Computed values

r²SCAN+D3(BJ) gives SbBiTeSe2 (space group Cm) a mean nearest-neighbour (NN) distance of bismuth for a coordination number of 5 of 2.963 Å.
RPA@r²SCAN predicts that CaSF (space group C2/m, monoclinic) has a ΔH_f of -2.91 eV per atom.